Simulation summary

At the LDA+SOC level, Bi2Y2AsCl (P3m1, No. 156) (remark: doubtful: it includes the strain energy of another functional's geometry) shows a formation energy of -0.75 eV/atom.
At the LDA level, W2GeSi3 (Pm, No. 6) (remark: doubtful: it includes the strain energy of another functional's geometry) shows a formation energy of -0.32 eV/atom.
At the r²SCAN level, Ti2CaSrO6 (P4/mmm, No. 123) shows a formation energy of -3.46 eV/atom.
At the GGA-PBE level, double perovskite NbScBa2O6 shows a formation energy of -3.12 eV/atom.
According to PET-OMAD-S (machine-learned potential), PbSi4C3Ge2 (P3m1, No. 156) (remark: doubtful: it includes the strain energy of another functional's geometry) has a formation energy of 0.14 eV/atom.
According to SevenNet-0 (machine-learned potential), SiGeO4 (P63mc, No. 186) has a formation energy of -2.19 eV/atom.
At the PBE+D4 level, ZnBa2Sb2 (Ibam, No. 72) (remark: doubtful: it includes the strain energy of another functional's geometry) shows a formation energy of -0.83 eV/atom.
According to r²SCAN, SbBP2 (P-4m2, No. 115) (remark: doubtful: it includes the strain energy of another functional's geometry) has a formation energy of 0.20 eV/atom.
According to SevenNet-l3i5 (machine-learned potential), NiZrHfSi2 (I-4m2, No. 119) has a formation energy of -0.54 eV/atom.
At the vdW-DF-cx level, NbZr3Si2Ge2 (Pm) (remark: doubtful: it includes the strain energy of another functional's geometry) shows a formation energy of -0.79 eV/atom.
According to rev-vdW-DF2, GaTe (gallium telluride) (F-43m, No. 216) has a formation energy of -0.02 eV/atom. As measured, GaTe (C2/m) has a formation enthalpy of -78 kJ/mol, or -0.40421 eV/atom (298 K, calorimetry).
According to GGA-PBE, SnSi3O8 (Imm2, No. 44) (remark: doubtful: it includes the strain energy of another functional's geometry) has a formation energy of -2.21 eV/atom.
At the r²SCAN level, HgMgO2 (P3m1, No. 156) shows a formation energy of -1.52 eV/atom.
According to r²SCAN, Zr2Si3C5 (P3m1, No. 156) has a formation energy of -0.18 eV/atom.
At the r²SCAN level, Hf5C2Ge2Sn (R3m, No. 160) shows a formation energy of -0.13 eV/atom.
At the GGA-PBE level, SiGe5Sb8 (Pm, No. 6) shows a formation energy of 0.27 eV/atom.
At the r²SCAN level, Mg3Pb2As2O2 (I4/mmm, No. 139) shows a formation energy of -1.12 eV/atom.
At the GGA-PBE level, Ru3Sc5 (P63/mcm, No. 193) shows a formation energy of -0.43 eV/atom.
At the GGA-PBE level, Nb2CSi (R-3m) shows a formation energy of -0.45 eV/atom.
At the RPBE level, Pb3SSeTe (Cm, No. 8) (remark: doubtful: it includes the strain energy of another functional's geometry) shows a formation energy of -0.45 eV/atom.
According to GGA-PBE, CuMgPBr (P4/mmm, No. 123) has a formation energy of -0.25 eV/atom.
According to RPBE, CsCl-type FeRh has a formation energy of -0.13 eV/atom.
At the GGA-PBE level, Al2GaNP2 (P3m1, No. 156) shows a formation energy of -0.46 eV/atom.
At the PET-OMat-S (machine-learned potential) level, VNbS4 (P-6m2) (remark: doubtful: it includes the strain energy of another functional's geometry) shows a formation energy of -0.92 eV/atom.
At the MACE-MPA-0 (machine-learned potential) level, YbC6 (P63/mmc, No. 194) shows a formation energy of -0.19 eV/atom.
At the GGA-PBE level, Mn6Tb2P5 (I4/mmm, No. 139) shows a formation energy of -0.79 eV/atom.
At the GGA-PBEsol level, CuAsO2 (P4mm, No. 99) (remark: doubtful) shows a formation energy of -0.56 eV/atom.
At the LDA level, W2ZnCdO8 (P2, No. 3) (remark: doubtful: it includes the strain energy of another functional's geometry) shows a formation energy of -2.22 eV/atom.
According to LDA, TiS2 (titanium disulfide) (P-3m1, No. 164) (remark: doubtful: it includes the strain energy of another functional's geometry) has a formation energy of -1.48 eV/atom. In experiments on TiS2 (P-3m1), the formation enthalpy is -407.1 kJ/mol (A (low-temperature solid), 298 K).
According to LDA, AlInAsSb (Pmm2, No. 25) (remark: doubtful: it includes the strain energy of another functional's geometry) has a formation energy of -0.17 eV/atom.
At the r²SCAN level, SnZrSr2O6 (P4/mmm, No. 123) (remark: doubtful: it includes the strain energy of another functional's geometry) shows a formation energy of -3.06 eV/atom.
At the SevenNet-0 (machine-learned potential) level, NbTiSr2O6 (P4/mmm, No. 123) shows a formation energy of -2.99 eV/atom.